Relaxed structures from a DFT study of an ordered monolayer of the carboxylic acid C19H38O2 (R-COOH → RCOO* + H*, R = octadecyl, H* on a surface anion) on bare rutile GeO2(110)

They can include metastable forms, forms that only their symmetry keeps from distorting, and reference structures, such as a clean host or a free molecule. Many lattices were held, and may come from another functional. Learned potentials proposed many of the starting structures, and made any amorphous part.

A slab (19 C, 16 Ge, 38 H and 34 O atoms), relaxed in rev-vdW-DF2 with the first 24 atoms held:
107
Lattice="-5.9684 3.3609 0 -4.6508 -3.3609 0 0 0 54" pbc="T T F"
O -6.474 -0.84 1
O -4.149 0.84 1
Ge -5.311 0 2.067
Ge -2.986 1.681 2.067
O -4.167 -1.585 2.162
O -8.781 -0.097 2.163
O -1.841 0.096 2.162
O -6.456 1.584 2.163
Ge -2.327 -1.681 2.459
Ge -0.002 0 2.459
O -6.474 -0.841 3.44
O -4.149 0.84 3.44
O -2.328 -1.681 4.256
O -0.002 0 4.256
Ge -6.475 -0.841 5.282
Ge -4.149 0.84 5.282
O -4.598 -0.989 5.391
O -8.351 -0.693 5.39
O -2.272 0.692 5.391
O -6.026 0.988 5.39
Ge -3.49 -2.521 5.512
Ge -1.165 -0.841 5.512
O -2.328 -1.681 6.677
O -0.002 -0.001 6.677
O -6.485 -0.83 7.297
O -4.147 0.839 7.298
Ge -5.314 0.001 8.503
Ge -2.988 1.683 8.519
Ge -2.331 -1.678 8.615
O -4.203 -1.547 8.567
O -8.759 -0.143 8.582
O -1.87 0.146 8.569
O -6.425 1.551 8.583
Ge -0.006 0.004 8.654
O -6.462 -0.829 9.766
O -4.157 0.82 9.765
O -2.343 -1.665 10.48
O -4.669 -3.344 10.576
O -8.362 -0.687 11.62
Ge -6.497 -0.83 11.674
O -2.27 0.702 11.665
Ge -4.136 0.84 11.665
Ge -3.463 -2.482 11.785
O -4.634 -0.969 11.833
Ge -1.214 -0.868 11.778
O -6.003 0.977 11.807
O -2.33 -1.684 12.968
O -0.015 -0.004 13.067
H -5.519 2.664 13.591
O -6.696 -1.017 13.671
O -3.986 1.098 13.655
C -2.976 1.675 14.226
H -4.624 -1.623 15.429
C -2.951 1.517 15.722
H -2.943 0.427 15.899
H -6.395 -0.103 16.146
H -3.939 1.865 16.081
C -5.098 -1.822 16.407
H -5.21 -2.922 16.486
C -6.476 -1.154 16.478
H -2.3 -1.651 16.592
H -6.783 -1.119 17.539
H -4.205 -0.209 17.533
C -2.784 -1.835 17.573
C -4.219 -1.315 17.553
H -8.762 0.426 17.702
H -5.972 1.776 17.851
H -4.705 -1.576 18.515
H -1.931 -0.096 18.538
C -1.96 -1.193 18.692
C -6.503 1.634 18.814
H -6.535 0.541 18.98
H -3.752 1.842 19.092
H -2.486 -1.342 19.657
H -10.294 0.013 19.781
C -5.695 2.279 19.938
C -4.28 1.715 20.059
H -4.332 0.622 20.229
H -6.163 -1.426 20.324
H -6.228 2.139 20.899
H -8.055 0.095 21.002
C -8.107 -0.998 21.171
C -6.692 -1.562 21.289
H -2.093 0.705 21.451
H -3.928 -1.334 21.561
H -3.983 2.234 22.137
H -5.827 0.176 22.245
C -5.874 -0.918 22.408
C -4.457 -1.476 22.526
H -4.504 -2.571 22.682
H -7.665 2.111 22.783
H -6.405 -1.056 23.372
H -3.584 0.256 23.492
C -3.635 -0.839 23.647
C -2.218 -1.404 23.748
H -8.239 0.86 23.888
H -5.438 2.152 23.967
H -4.159 -0.983 24.613
H -1.331 0.307 24.738
C -1.384 -0.791 24.873
C -5.936 1.997 24.943
H -5.996 0.901 25.078
H -1.895 -0.955 25.842
H -9.651 0.338 25.938
H -4.063 2.19 26.057
C -5.084 2.606 26.055
H -5.526 2.412 27.046

A slab (19 C, 16 Ge, 38 H and 34 O atoms), relaxed in rev-vdW-DF2 with the first 24 atoms held:
107
Lattice="4.6508 3.3609 0 -3.643 5.0413 0 0 0 54" pbc="T T F"
O 0.502 4.201 1
O 2.828 5.882 1
Ge -0.661 3.361 2.067
Ge 1.665 5.041 2.067
O 0.484 1.776 2.162
O 2.809 3.457 2.162
O -1.805 4.944 2.163
O 0.52 6.625 2.163
Ge 2.324 1.68 2.459
Ge 4.649 3.361 2.459
O 0.502 4.2 3.44
O 2.827 5.881 3.44
O 2.323 1.68 4.256
O 4.649 3.361 4.256
Ge 0.501 4.2 5.282
Ge 2.827 5.881 5.282
O 0.053 2.372 5.391
O 2.378 4.053 5.391
O -1.375 4.349 5.39
O 0.95 6.029 5.39
Ge 1.161 0.84 5.512
Ge 3.486 2.52 5.512
O 2.323 1.68 6.677
O 4.649 3.36 6.677
O -1.826 2.53 7.294
O 0.492 4.205 7.301
Ge -0.665 3.364 8.521
O 2.78 3.506 8.55
Ge 1.662 5.044 8.5
Ge 2.321 1.688 8.618
O 0.445 1.818 8.575
O -1.784 4.905 8.596
O 0.55 6.589 8.577
Ge 4.64 3.364 8.654
O 0.523 4.204 9.772
O 2.813 5.864 9.758
O 2.315 1.727 10.481
O 4.603 3.372 10.577
O -1.386 4.363 11.592
O 0.028 2.376 11.677
Ge -1.827 2.543 11.652
Ge 0.486 4.208 11.687
Ge 1.185 0.878 11.754
Ge 3.421 2.506 11.814
O 0.961 6.025 11.808
O 2.361 4.101 11.858
O 2.293 1.66 12.968
O 4.645 3.368 13.07
H 1.481 7.717 13.584
O -1.681 2.838 13.663
O 0.265 4.074 13.664
C -0.695 3.455 14.231
H 2.292 3.729 15.426
C -0.727 3.438 15.735
H -0.782 2.373 16.02
H -1.704 3.867 16.03
H 0.488 5.185 16.107
H 1.681 2.367 16.369
C 1.791 3.469 16.375
C 0.413 4.139 16.458
H -0.056 0.452 16.669
H 0.124 4.188 17.522
C 4.089 3.465 17.593
C 2.626 3.898 17.584
H 0.512 7.401 17.575
H 2.583 5.003 17.672
H -1.484 5.744 17.993
H 2.139 3.52 18.504
C 0.168 0.651 18.822
H 0.061 1.755 18.843
H -1.881 4.233 18.827
C -1.994 5.335 18.886
H 0.701 5.896 19.311
H 4.311 3.646 19.736
H 0.302 4.387 20.14
C -1.296 5.845 20.146
H 2.232 1.905 20.209
C 0.189 5.488 20.204
H -1.764 2.663 20.61
H -1.807 5.438 21.04
H 2.482 4.521 21.445
C 2.378 5.623 21.508
C 0.896 5.992 21.461
H 0.79 7.094 21.525
H 0.433 2.781 21.92
H 0.387 5.588 22.357
H 0.012 1.283 22.757
C -0.082 2.386 22.817
C -1.56 2.765 22.763
H -1.658 3.867 22.824
H 2.611 2.819 23.2
H 2.577 5.727 23.659
C 2.103 2.46 24.117
C 0.636 2.884 24.072
H 0.569 3.989 24.12
H -1.482 6.394 24.078
H 1.166 7.935 24.392
H 0.111 2.507 24.971
C 2.873 2.956 25.341
H 0.745 6.462 25.268
C 0.697 7.567 25.323
H 2.815 4.062 25.391
H 2.388 2.582 26.263
H -2.098 4.379 26.466
C -3.153 4.693 26.529
H 0.472 0.752 26.599
H 1.085 7.655 27.469

A slab (19 C, 16 Ge, 38 H and 34 O atoms), relaxed in rev-vdW-DF2 with the first 24 atoms held:
107
Lattice="-5.9684 3.3609 0 -4.6508 -3.3609 0 0 0 54" pbc="T T F"
O -6.474 -0.84 1
O -4.149 0.84 1
Ge -5.311 0 2.067
Ge -2.986 1.681 2.067
O -4.167 -1.585 2.162
O -8.781 -0.097 2.163
O -1.841 0.096 2.162
O -6.456 1.584 2.163
Ge -2.327 -1.681 2.459
Ge -0.002 0 2.459
O -6.474 -0.841 3.44
O -4.149 0.84 3.44
O -2.328 -1.681 4.256
O -0.002 0 4.256
Ge -6.475 -0.841 5.282
Ge -4.149 0.84 5.282
O -4.598 -0.989 5.391
O -8.351 -0.693 5.39
O -2.272 0.692 5.391
O -6.026 0.988 5.39
Ge -3.49 -2.521 5.512
Ge -1.165 -0.841 5.512
O -2.328 -1.681 6.677
O -0.002 -0.001 6.677
O -6.48 -0.837 7.297
O -4.141 0.832 7.297
Ge -5.311 -0.001 8.503
Ge -2.987 1.678 8.518
Ge -2.327 -1.682 8.615
O -4.201 -1.551 8.578
O -8.755 -0.146 8.572
O -1.867 0.143 8.578
O -6.423 1.547 8.57
Ge -5.97 3.358 8.655
O -6.467 -0.822 9.762
O -4.161 0.825 9.767
O -8.292 1.676 10.479
O -5.962 3.35 10.576
O -2.263 0.694 11.63
Ge -6.495 -0.835 11.66
O -8.359 -0.696 11.654
Ge -4.132 0.833 11.679
Ge -3.448 -2.49 11.778
O -4.631 -0.975 11.816
O -5.999 0.972 11.821
Ge -7.167 2.485 11.784
O -2.332 -1.674 12.967
O -10.605 -0.007 13.067
H -5.091 -2.69 13.617
O -6.673 -1.074 13.671
O -3.941 1.007 13.652
C -3.013 1.68 14.225
H -4.763 -1.376 15.53
C -3.122 1.749 15.725
H -4.107 2.215 15.923
H -6.558 0.145 16.056
H -3.212 0.708 16.076
C -5.295 -1.567 16.481
C -6.664 -0.876 16.466
H -5.421 -2.666 16.566
H -2.523 -1.404 16.708
H -7.004 -0.761 17.511
H -4.439 0.046 17.632
C -3.012 -1.578 17.688
C -4.449 -1.06 17.651
H -8.99 0.684 17.826
H -6.201 2.043 17.959
H -4.954 -1.325 18.601
H -2.162 0.17 18.639
C -2.19 -0.926 18.802
C -6.731 1.902 18.923
H -6.763 0.809 19.092
H -3.975 2.12 19.213
H -2.713 -1.068 19.769
H -4.557 -3.075 19.887
C -5.925 2.552 20.047
C -4.509 1.991 20.176
H -4.561 0.898 20.346
H -6.397 -1.14 20.457
H -6.462 2.415 21.007
H -8.3 0.375 21.128
C -8.347 -0.719 21.295
C -6.929 -1.275 21.42
H -2.324 0.992 21.585
H -4.168 -1.038 21.696
H -8.879 -0.852 22.257
H -6.075 0.47 22.373
C -6.117 -0.624 22.539
C -4.697 -1.174 22.661
H -4.74 -2.269 22.826
H -1.935 -0.947 22.926
H -6.648 -0.76 23.502
H -3.825 0.566 23.614
C -3.877 -0.527 23.779
C -2.462 -1.093 23.891
H -8.485 1.172 24.038
H -5.68 2.46 24.126
H -4.405 -0.661 24.744
H -1.577 0.623 24.872
C -1.633 -0.474 25.016
C -6.186 2.313 25.099
H -6.248 1.218 25.242
H -2.15 -0.629 25.983
H -3.944 -2.699 26.09
H -8.972 -0.844 26.225
C -5.343 2.93 26.214
H -5.792 2.74 27.202
